Task: estimate the OFR2 result for Al2MnRu (space group Fm-3m).
Answer: formation energy per atom -0.48 eV atom⁻¹

Q: What does r2SCANh give for AsCd16Ge16N31 (space group P1)?
A: The formation energy per atom is -0.08 eV atom⁻¹.